DFT results

Calculations on Cu with LDA yield a D(E) averaged from about 0.2 eV below to about 0.2 eV above EF of 0.296 states/eV per atom and an avg. Fermi velocity vF of 10.98 10⁵ m/s.